Computed values

Task: estimate the PET-OMat-S (machine-learned potential) result for RbCuMnTeS in C2221 (remark: not the ground state).
Answer: transverse speed of sound in a polycrystal 1.349 km/s and elastic Debye temperature 151.5 K

Q: What does DFT-PBEsol give for a (110) film of Pt4Pd5Zn4 (about 14 Å thick (on the ordered crystal's own axes), with Au for the outermost Pt)?
A: The work function is 4.9 eV.